Relaxed structures from a DFT study of these cases:
- P on Si's site with added H near the interface of Si3N4 on Si(001)
- P on Si's site near the interface of Si3N4 on Si(001)

They can include metastable forms and reference structures, such as a clean host or a free molecule. Learned potentials proposed many of the starting structures, and made any amorphous part.

A periodic cell (H19N72PSi162), relaxed in r2SCAN:
254
Lattice="11.5491 0 0 0 11.5491 0 0.5542 0.4135 28.1478" pbc="T T T"
N 6.847 3.514 0.032
Si 6.56 8.934 0.05
N 11.391 5.008 0.085
N 6.559 10.623 0.135
H 0.086 5.978 0.249
N 4.025 3.919 0.469
N 4.153 0.212 0.582
Si 9.708 0.44 0.807
Si 9.916 4.537 0.978
Si 9.709 8.448 0.985
Si 2.465 3.449 1.145
Si 5.628 3.785 1.217
Si 2.544 11.508 1.244
Si 2.804 7.716 1.328
Si 5.642 11.4 1.419
Si 5.2 7.823 1.548
Si 9.959 2.356 2.22
Si 2.111 5.656 2.343
Si 9.757 6.37 2.378
Si 5.871 5.797 2.51
Si 9.616 10.191 2.491
Si 5.982 1.907 2.581
Si 2.153 9.627 2.58
Si 2.255 1.798 2.706
Si 5.704 9.665 2.935
Si 8.025 2.158 3.725
Si 0.171 6.05 3.703
Si 0.19 2.145 3.79
Si 7.859 6.042 3.773
Si 0.087 9.876 3.77
Si 3.951 5.766 3.889
Si 7.811 9.84 3.959
Si 4.132 1.927 4.055
Si 3.827 9.727 4.224
Si 0.168 4.106 5.114
Si 7.914 4.073 5.118
Si 0.151 7.92 5.146
Si 0.153 0.221 5.19
Si 7.879 0.267 5.223
Si 7.838 7.879 5.244
Si 4.03 3.923 5.302
Si 3.935 7.694 5.324
Si 3.988 0.119 5.49
Si 9.811 4.06 6.519
Si 9.797 0.184 6.591
Si 2.047 4.031 6.566
Si 6.003 4.027 6.559
Si 2.005 7.845 6.618
Si 5.917 7.835 6.604
Si 9.792 7.859 6.559
Si 1.997 0.203 6.685
Si 5.996 0.187 6.677
Si 9.795 2.15 7.913
Si 9.79 5.949 7.943
Si 9.793 9.781 7.942
Si 5.958 2.143 7.976
Si 2.021 2.152 7.985
Si 2.036 5.931 7.965
Si 5.95 5.925 7.959
Si 2.051 9.773 7.972
Si 5.957 9.762 7.968
Si 7.891 2.146 9.31
Si 3.99 2.154 9.291
Si 11.667 2.154 9.347
Si 7.861 5.945 9.321
Si 11.69 5.936 9.341
Si 3.994 5.958 9.287
Si 4.004 9.785 9.298
Si 7.874 9.765 9.326
Si 11.698 9.758 9.345
Si 3.999 0.19 10.598
Si 7.869 0.197 10.618
Si 11.694 0.184 10.629
Si 7.862 4.048 10.716
Si 3.986 4.067 10.677
Si 11.694 4.061 10.742
Si 7.853 7.849 10.707
Si 11.704 7.833 10.735
Si 4.003 7.86 10.684
Si 5.921 0.246 11.941
Si 2.084 0.214 11.957
Si 5.898 4.074 12.045
Si 9.781 11.68 11.978
Si 2.096 4.086 12.085
Si 9.777 4.053 12.096
Si 2.102 7.849 12.097
Si 9.761 7.79 12.08
Si 5.915 7.891 12.072
Si 9.798 2.051 13.307
Si 9.736 9.751 13.341
Si 2.045 9.862 13.323
Si 5.924 9.913 13.316
Si 2.137 2.115 13.353
Si 5.841 2.129 13.362
Si 5.932 5.965 13.467
Si 9.774 5.925 13.555
Si 2.136 5.953 13.562
Si 7.831 2.011 14.554
Si 11.748 2.011 14.628
Si 3.974 10.099 14.621
Si 11.66 9.716 14.672
Si 7.824 9.761 14.701
Si 3.963 2.249 14.856
Si 7.804 5.861 14.907
Si 11.73 5.907 14.919
Si 4.105 6.04 14.96
Si 4.125 8.246 15.944
Si 11.525 11.645 15.974
Si 7.801 11.729 15.978
Si 7.887 3.751 16.073
Si 11.737 3.823 16.089
Si 3.848 0.336 16.241
Si 7.749 7.876 16.151
Si 11.799 7.912 16.209
Si 4.101 4.096 16.418
H 9.627 9.758 17.144
Si 9.813 3.148 17.284
Si 9.727 8.267 17.313
Si 2.328 8.52 17.346
Si 9.664 0.672 17.361
Si 5.937 11.719 17.417
Si 5.881 8.538 17.473
P 1.697 11.569 17.466
Si 6.176 3.272 17.635
Si 2.018 3.835 17.558
H 2.453 2.514 18.06
N 2.03 10.08 18.187
N 6.018 10.142 18.2
N 6.234 1.583 18.453
N 2.74 7.345 18.548
N 0.978 0.878 18.595
N 5.625 7.359 18.723
H 6.368 6.668 18.802
N 9.786 3.999 18.858
H 6.76 10.107 18.913
N 6.641 4.343 18.968
N 1.306 4.661 18.974
H 11.564 7.21 18.96
Si 4.166 6.806 19.416
N 3.997 5.075 19.471
N 11.083 9.859 19.5
Si 9.861 11.114 19.52
Si 1.346 7.301 19.588
Si 9.799 8.662 19.623
Si 8.223 4.055 19.681
Si 11.327 4.202 19.724
Si 1.206 10.146 19.805
N 8.666 9.981 20.1
Si 0.563 1.162 20.202
Si 6.399 1.678 20.222
Si 5.357 4.28 20.212
Si 2.446 4.916 20.32
N 1.681 8.733 20.528
N 10.48 0.69 20.6
N 7.81 2.606 20.621
N 0.443 2.825 20.582
N 5.093 2.685 20.724
H 9.876 1.448 20.904
N 1.745 6.353 20.904
H 3.984 10.233 20.917
N 9.294 7.709 21
N 1.536 11.441 20.963
N 8.398 5.026 21.1
H 6.087 8.606 21.1
N 10.967 5.016 21.249
N 4.167 7.162 21.192
N 5.988 0.529 21.502
H 6.515 5.774 21.616
Si 2.602 7.755 21.555
Si 8.326 9.153 21.611
N 5.779 5.081 21.685
Si 9.618 6.108 21.691
N 3.082 4.349 21.834
N 6.602 9.165 21.779
N 3.99 10.362 21.93
Si 11.251 3.441 22.006
Si 8.286 3.571 22.006
Si 4.883 1.759 22.17
Si 4.283 5.69 22.225
Si 5.703 10.541 22.311
Si 2.649 11.425 22.307
N 3.177 1.534 22.393
N 9.775 2.77 22.391
H 11.593 8.773 22.517
Si 2.51 3.067 22.844
H 11.03 11.507 22.814
N 11.316 7.962 23.059
N 2.424 8.088 23.145
N 0.818 2.992 23.188
N 8.962 9.502 23.235
N 9.313 6.378 23.43
N 7.981 3.782 23.72
N 5.446 2.008 23.825
Si 9.825 8.055 23.84
N 10.899 11.478 23.828
N 8.225 0.917 23.86
Si 9.1 2.391 23.91
N 4.218 5.926 23.927
Si 1.113 7.416 23.94
N 2.127 10.816 23.895
N 6.057 10.8 24.019
N 1.362 5.771 24.08
Si 9.231 11.049 24.181
H 4.448 7.899 24.267
N 3.072 3.502 24.385
Si 2.68 9.222 24.378
Si 6.592 0.859 24.455
H 0.591 5.257 24.494
Si 8.395 5.299 24.486
Si 2.821 5.18 24.747
N 4.313 8.788 24.738
Si 11.983 2.72 24.824
Si 0.796 11.51 24.806
N 7.047 6.278 24.891
Si 5.498 5.615 25.025
N 10.278 2.487 25.072
Si 4.463 2.77 25.073
Si 5.568 9.748 25.307
N 1.405 8.395 25.359
N 1.28 1.467 25.544
N 10.097 8.37 25.568
N 5.234 4.114 25.796
N 11.949 4.067 25.883
N 8.806 10.813 25.861
N 9.112 4.855 26.021
N 6.579 0.992 26.199
Si 10.313 3.699 26.25
N 11.877 10.686 26.176
N 3.92 1.708 26.32
N 6.985 8.817 26.294
Si 11.662 9.006 26.286
Si 8.821 9.203 26.363
N 2.809 5.32 26.487
Si 6.771 7.052 26.451
N 4.76 10.56 26.541
N 5.197 6.493 26.577
Si 2.299 1.698 26.943
Si 5.036 0.618 27.008
H 4.051 10.017 27.017
Si 8.004 11.919 27.037
Si 1.409 4.557 27.15
Si 4.436 5.042 27.073
H 10.291 3.24 27.636
Si 8.579 5.059 27.686
N 7.793 6.562 27.696
Si 11.996 11.051 27.848
N 9.039 1.313 27.901
N 2.047 3.166 27.937
H 2.98 8.317 28.045
N 2.034 11.866 28.003
H 7.736 2.959 28.122
H 8.389 7.292 28.078
N 8.841 8.982 28.075
N 11.605 9.217 28.055

A periodic cell (H19N72PSi162), relaxed in r2SCAN:
254
Lattice="11.5491 0 0 0 11.5491 0 0.5542 0.4135 28.1478" pbc="T T T"
N 6.845 3.527 0.027
N 11.387 5.036 0.086
Si 6.565 8.949 0.058
N 6.564 10.637 0.14
H 0.07 6.009 0.249
N 4.025 3.941 0.458
N 4.158 0.241 0.582
Si 9.706 0.445 0.829
Si 9.916 4.549 0.978
Si 9.71 8.447 0.997
Si 2.466 3.477 1.144
Si 5.625 3.8 1.212
Si 2.81 7.73 1.322
Si 2.553 11.531 1.251
Si 5.645 11.417 1.419
Si 5.205 7.833 1.549
Si 9.963 2.368 2.224
Si 2.114 5.672 2.34
Si 9.754 6.374 2.386
Si 5.874 5.806 2.509
Si 9.613 10.193 2.498
Si 5.987 1.922 2.578
Si 2.16 9.639 2.575
Si 2.264 1.821 2.706
Si 5.705 9.676 2.933
Si 8.03 2.164 3.725
Si 0.176 6.055 3.701
Si 0.198 2.152 3.789
Si 7.859 6.043 3.776
Si 0.094 9.88 3.764
Si 3.955 5.773 3.885
Si 7.81 9.84 3.961
Si 4.141 1.936 4.055
Si 3.83 9.73 4.222
Si 0.179 4.111 5.111
Si 7.92 4.076 5.12
Si 0.161 7.924 5.14
Si 0.164 0.222 5.182
Si 7.886 0.268 5.218
Si 7.842 7.879 5.245
Si 4.04 3.931 5.301
Si 3.942 7.697 5.32
Si 3.996 0.123 5.483
Si 9.823 4.06 6.513
Si 9.803 7.857 6.55
Si 9.809 0.176 6.579
Si 2.058 4.032 6.563
Si 6.012 4.031 6.56
Si 2.014 7.843 6.614
Si 5.922 7.834 6.602
Si 2.007 0.2 6.679
Si 6.003 0.185 6.668
Si 9.815 2.14 7.894
Si 9.806 5.948 7.934
Si 9.806 9.774 7.935
Si 2.036 2.148 7.976
Si 5.97 2.139 7.965
Si 2.049 5.93 7.962
Si 5.963 5.928 7.961
Si 2.063 9.769 7.967
Si 5.965 9.761 7.962
Si 4.005 2.144 9.281
Si 7.912 2.132 9.281
Si 11.682 2.143 9.333
Si 7.883 5.944 9.314
Si 11.703 5.93 9.335
Si 4.006 5.952 9.287
Si 11.712 9.749 9.34
Si 4.016 9.777 9.295
Si 7.884 9.755 9.315
Si 4.014 0.183 10.591
Si 7.89 0.188 10.595
Si 11.714 0.175 10.62
Si 7.891 4.029 10.68
Si 11.709 4.048 10.726
Si 4.004 4.053 10.666
Si 7.872 7.846 10.707
Si 11.723 7.824 10.732
Si 4.018 7.853 10.687
Si 5.948 0.224 11.918
Si 2.101 0.202 11.954
Si 5.938 4.038 12.005
Si 9.797 11.683 11.961
Si 9.79 4.042 12.073
Si 2.109 4.062 12.067
Si 2.118 7.83 12.102
Si 5.932 7.849 12.073
Si 9.784 7.806 12.079
Si 9.812 2.046 13.295
Si 2.137 2.1 13.349
Si 5.869 2.106 13.333
Si 9.793 9.777 13.347
Si 2.079 9.852 13.324
Si 5.974 9.886 13.286
Si 2.156 5.916 13.547
Si 5.952 5.892 13.453
Si 9.775 5.919 13.515
Si 7.847 2.008 14.545
Si 11.745 2.038 14.634
Si 4.036 10.028 14.592
Si 7.87 9.752 14.682
Si 11.712 9.778 14.709
Si 3.989 2.219 14.814
Si 7.824 5.84 14.893
Si 11.721 5.891 14.857
Si 4.128 5.865 14.95
Si 4.256 8.082 15.789
Si 7.841 11.717 15.96
Si 7.87 3.741 16.078
Si 11.74 3.859 16.078
Si 7.811 7.867 16.131
Si 11.801 7.884 16.122
Si 11.615 11.72 16.055
Si 3.94 0.31 16.166
Si 4 3.928 16.508
Si 2.405 8.359 17.059
H 9.684 9.747 17.165
Si 9.814 3.171 17.273
Si 9.779 8.253 17.317
Si 9.686 0.681 17.355
Si 5.92 8.494 17.414
Si 5.977 11.703 17.404
P 1.869 11.686 17.487
Si 6.15 3.245 17.636
Si 1.887 3.436 17.614
N 2.317 9.998 17.718
N 5.969 10.107 18.158
H 3.165 10.051 18.29
N 2.845 7.405 18.444
N 6.244 1.554 18.462
N 5.699 7.356 18.705
H 6.429 6.653 18.778
H 11.71 7.445 18.823
N 9.782 4 18.862
H 6.652 10.051 18.926
N 6.632 4.332 18.961
N 1.31 4.587 18.959
N 1.373 0.286 19.104
Si 4.219 6.839 19.374
N 4.006 5.125 19.453
Si 1.472 7.543 19.469
Si 9.821 11.097 19.491
Si 9.786 8.648 19.643
N 11.075 9.848 19.593
Si 8.215 4.056 19.678
Si 11.33 4.207 19.721
N 8.631 9.964 20.078
Si 1.085 10.353 20.097
Si 6.387 1.688 20.225
Si 5.341 4.301 20.2
Si 2.42 5.027 20.251
Si 0.516 1.15 20.412
N 1.931 8.96 20.395
N 10.385 0.748 20.511
N 7.801 2.612 20.629
N 0.418 2.818 20.596
H 9.764 1.519 20.732
N 5.079 2.706 20.718
N 1.752 6.532 20.778
N 9.259 7.709 21.009
H 3.895 10.341 20.997
N 8.396 5.031 21.099
N 10.983 5.043 21.244
N 4.197 7.221 21.168
H 6.033 8.608 21.152
N 5.97 0.55 21.506
Si 2.653 7.877 21.514
N 1.21 11.457 21.479
H 6.505 5.781 21.616
Si 8.292 9.163 21.613
N 5.759 5.099 21.678
Si 9.613 6.115 21.69
N 3.018 4.455 21.797
N 6.567 9.199 21.79
Si 11.236 3.471 22.015
Si 8.274 3.583 22.01
N 3.944 10.45 22.011
Si 4.871 1.786 22.17
Si 4.267 5.742 22.201
Si 5.677 10.579 22.337
N 3.16 1.6 22.388
N 9.768 2.796 22.397
Si 2.611 11.5 22.491
H 11.562 8.897 22.609
Si 2.494 3.148 22.813
H 11.118 11.449 22.877
N 11.304 8.016 23.043
N 2.401 8.185 23.108
N 0.812 3.041 23.191
N 8.949 9.521 23.231
N 9.326 6.389 23.432
N 7.97 3.8 23.724
N 5.435 2.022 23.826
Si 9.817 8.074 23.841
N 8.225 0.938 23.869
Si 9.097 2.414 23.916
N 4.213 5.974 23.911
Si 1.112 7.467 23.907
N 10.907 11.469 23.877
N 6.058 10.823 24.038
N 1.367 5.822 24.053
N 2.187 10.873 24.071
Si 9.229 11.066 24.19
H 4.456 7.912 24.278
N 3.073 3.551 24.357
Si 2.689 9.246 24.421
Si 6.592 0.884 24.466
H 0.591 5.314 24.469
Si 8.393 5.316 24.488
Si 2.818 5.226 24.735
Si 11.984 2.76 24.825
N 4.319 8.798 24.755
N 7.048 6.303 24.884
Si 0.783 11.536 24.884
Si 5.493 5.647 25.01
N 10.28 2.518 25.069
Si 4.449 2.8 25.062
Si 5.571 9.766 25.322
N 1.397 8.413 25.353
N 1.256 1.509 25.579
N 10.094 8.39 25.569
N 5.227 4.144 25.778
N 11.947 4.115 25.873
N 8.793 10.83 25.865
N 9.107 4.875 26.023
N 6.58 1.024 26.209
Si 10.316 3.729 26.249
N 11.853 10.699 26.232
N 3.91 1.742 26.318
N 6.986 8.834 26.301
Si 11.661 9.014 26.305
Si 6.771 7.07 26.449
Si 8.819 9.221 26.369
N 2.807 5.351 26.477
N 5.195 6.517 26.568
N 4.763 10.587 26.55
Si 5.031 0.651 27.007
Si 2.293 1.729 26.961
H 4.06 10.047 27.037
Si 8.005 11.936 27.044
Si 1.406 4.591 27.146
Si 4.434 5.066 27.062
H 10.302 3.256 27.632
Si 8.575 5.074 27.688
N 7.788 6.576 27.697
N 9.052 1.321 27.904
N 2.041 3.201 27.941
Si 12.002 11.052 27.897
H 2.99 8.327 28.037
N 2.035 11.892 28.018
H 7.735 2.972 28.12
H 8.383 7.306 28.08
N 8.846 8.993 28.079
N 11.619 9.2 28.081

A periodic cell (H19N72PSi162), relaxed in r2SCAN:
254
Lattice="11.5491 0 0 0 11.5491 0 0.5542 0.4135 28.1478" pbc="T T T"
N 6.856 3.523 0.03
N 11.397 5.025 0.083
Si 6.575 8.943 0.059
N 6.578 10.631 0.145
H 0.088 5.996 0.249
N 4.034 3.937 0.464
N 4.168 0.228 0.584
Si 9.719 0.446 0.823
Si 9.924 4.547 0.977
Si 9.719 8.449 0.997
Si 2.475 3.471 1.145
Si 5.635 3.798 1.214
Si 2.811 7.732 1.324
Si 2.56 11.526 1.251
Si 5.655 11.412 1.423
Si 5.207 7.834 1.549
Si 9.967 2.369 2.224
Si 2.117 5.673 2.34
Si 9.76 6.376 2.382
Si 5.877 5.808 2.51
Si 9.618 10.197 2.497
Si 5.99 1.922 2.581
Si 2.16 9.641 2.579
Si 2.265 1.819 2.706
Si 5.708 9.676 2.938
Si 8.031 2.172 3.726
Si 0.177 6.061 3.702
Si 0.199 2.159 3.79
Si 7.862 6.052 3.775
Si 0.092 9.889 3.768
Si 3.955 5.781 3.886
Si 7.813 9.85 3.962
Si 4.14 1.944 4.055
Si 3.83 9.74 4.223
Si 0.172 4.12 5.113
Si 7.916 4.086 5.12
Si 0.154 7.933 5.143
Si 0.157 0.234 5.185
Si 7.881 0.28 5.22
Si 7.839 7.889 5.246
Si 4.034 3.939 5.301
Si 3.936 7.707 5.321
Si 3.989 0.134 5.485
Si 9.815 4.075 6.517
Si 9.801 0.195 6.585
Si 2.05 4.046 6.564
Si 6.005 4.045 6.56
Si 2.007 7.858 6.614
Si 5.916 7.85 6.601
Si 9.795 7.871 6.555
Si 1.998 0.216 6.679
Si 5.995 0.202 6.669
Si 9.798 2.161 7.904
Si 9.791 5.963 7.941
Si 9.794 9.793 7.937
Si 2.02 2.164 7.978
Si 5.956 2.156 7.969
Si 2.036 5.946 7.963
Si 5.949 5.945 7.958
Si 2.05 9.786 7.967
Si 5.953 9.78 7.96
Si 3.988 2.165 9.283
Si 7.892 2.159 9.294
Si 11.667 2.165 9.339
Si 11.69 5.949 9.338
Si 3.992 5.973 9.286
Si 7.862 5.967 9.316
Si 4.002 9.8 9.293
Si 7.869 9.782 9.313
Si 11.698 9.77 9.341
Si 3.993 0.205 10.592
Si 7.867 0.211 10.604
Si 11.693 0.197 10.623
Si 3.98 4.076 10.667
Si 7.856 4.06 10.694
Si 11.692 4.071 10.733
Si 11.705 7.846 10.733
Si 3.998 7.877 10.683
Si 7.849 7.875 10.701
Si 5.921 0.258 11.926
Si 2.079 0.228 11.956
Si 5.897 4.073 12.024
Si 9.777 11.705 11.967
Si 2.092 4.094 12.077
Si 9.765 4.076 12.07
Si 9.758 7.828 12.069
Si 2.101 7.856 12.101
Si 5.911 7.888 12.068
Si 9.785 2.081 13.287
Si 9.761 9.79 13.345
Si 2.049 9.877 13.324
Si 5.934 9.92 13.292
Si 2.123 2.126 13.352
Si 5.83 2.135 13.352
Si 5.902 5.947 13.456
Si 9.751 5.952 13.514
Si 2.134 5.953 13.559
Si 7.823 2.036 14.542
Si 11.72 2.09 14.614
Si 3.993 10.071 14.606
Si 7.834 9.78 14.679
Si 11.678 9.788 14.706
Si 3.955 2.244 14.847
Si 7.785 5.853 14.869
Si 11.695 5.929 14.861
Si 4.094 5.948 14.984
Si 4.162 8.178 15.873
Si 7.807 11.746 15.958
Si 11.59 11.758 16
Si 7.856 3.769 16.074
Si 11.758 3.9 16.076
Si 7.717 7.872 16.098
Si 3.898 0.328 16.208
Si 11.807 7.908 16.151
Si 3.988 3.994 16.505
H 9.592 9.715 17.147
Si 9.699 8.21 17.243
Si 2.37 8.473 17.246
Si 9.667 0.745 17.322
Si 9.819 3.222 17.252
Si 5.875 8.53 17.445
P 1.828 11.606 17.442
Si 5.956 11.723 17.419
Si 6.141 3.273 17.638
Si 1.916 3.484 17.596
N 2.077 10.018 18.038
N 6.007 10.134 18.178
H 11.321 9.751 18.292
N 6.239 1.576 18.463
N 2.776 7.364 18.506
H 6.364 6.639 18.739
N 5.657 7.37 18.716
N 1.228 0.468 18.918
N 9.79 4.017 18.854
H 11.614 7.303 18.897
H 6.705 10.082 18.928
N 6.64 4.347 18.969
N 1.317 4.584 18.976
N 11.118 9.883 19.286
Si 4.184 6.832 19.402
N 4.012 5.11 19.469
Si 1.391 7.413 19.538
Si 9.815 11.158 19.451
Si 9.741 8.607 19.569
Si 8.226 4.06 19.674
Si 11.339 4.183 19.724
Si 1.363 10.349 19.74
N 8.727 9.966 20.096
Si 6.402 1.693 20.225
Si 5.356 4.305 20.217
Si 2.436 4.97 20.278
Si 0.562 1.116 20.36
N 1.736 8.854 20.458
N 10.462 0.621 20.609
N 7.821 2.609 20.614
N 11.953 2.781 20.588
N 5.105 2.708 20.738
N 1.741 6.438 20.847
H 9.869 1.356 20.992
N 9.317 7.705 20.987
H 3.972 10.274 20.973
N 8.411 5.026 21.101
H 6.104 8.624 21.104
N 4.168 7.212 21.179
N 1.438 11.408 21.227
N 10.988 5.007 21.255
N 6.001 0.545 21.509
Si 2.605 7.84 21.523
H 6.512 5.802 21.623
Si 8.352 9.16 21.622
N 5.772 5.115 21.688
Si 9.639 6.097 21.691
N 3.055 4.405 21.815
N 6.629 9.195 21.767
Si 11.251 3.434 22.012
Si 8.299 3.568 22
N 4.004 10.394 21.987
Si 4.9 1.778 22.182
Si 4.27 5.735 22.21
Si 5.722 10.563 22.327
N 3.198 1.565 22.411
N 9.78 2.748 22.388
Si 2.665 11.451 22.42
H 11.604 8.828 22.558
Si 2.521 3.107 22.829
H 11.105 11.429 22.849
N 11.327 7.986 23.052
N 2.422 8.143 23.127
N 0.831 3.004 23.187
N 8.986 9.512 23.234
N 9.332 6.388 23.427
N 7.999 3.792 23.714
N 5.466 2.017 23.836
Si 9.844 8.061 23.849
N 8.244 0.922 23.873
Si 9.111 2.4 23.916
N 4.221 5.957 23.92
Si 1.129 7.441 23.926
N 10.933 11.464 23.855
N 2.192 10.845 24.008
N 6.083 10.806 24.033
N 1.376 5.796 24.066
Si 9.257 11.059 24.195
H 4.47 7.902 24.277
N 3.087 3.528 24.374
Si 2.703 9.229 24.408
Si 6.611 0.868 24.469
H 0.601 5.285 24.48
Si 8.405 5.309 24.484
Si 2.831 5.205 24.741
Si 12 2.738 24.825
N 4.335 8.789 24.753
N 7.058 6.292 24.884
Si 0.818 11.52 24.855
Si 5.504 5.636 25.014
N 10.295 2.502 25.068
Si 4.471 2.788 25.071
Si 5.587 9.755 25.319
N 1.416 8.4 25.363
N 1.283 1.49 25.568
N 10.111 8.378 25.574
N 5.243 4.135 25.787
N 11.961 4.093 25.876
N 8.82 10.82 25.869
N 9.121 4.865 26.018
N 6.596 1.006 26.21
Si 10.328 3.715 26.246
N 11.883 10.692 26.212
N 3.93 1.728 26.323
N 7.001 8.827 26.299
Si 11.679 9.009 26.303
Si 6.783 7.063 26.449
Si 8.835 9.21 26.372
N 2.819 5.34 26.483
N 4.778 10.574 26.548
N 5.208 6.51 26.57
Si 5.048 0.636 27.011
Si 2.311 1.718 26.957
H 4.069 10.035 27.026
Si 8.021 11.927 27.047
Si 1.419 4.578 27.148
Si 4.446 5.059 27.067
H 10.306 3.249 27.631
Si 8.588 5.066 27.684
N 7.803 6.57 27.695
N 9.062 1.32 27.903
N 2.055 3.188 27.94
Si 12.013 11.054 27.88
H 2.992 8.333 28.04
N 2.048 11.884 28.014
H 7.744 2.967 28.124
H 8.397 7.298 28.08
N 8.855 8.986 28.081
N 11.623 9.21 28.076
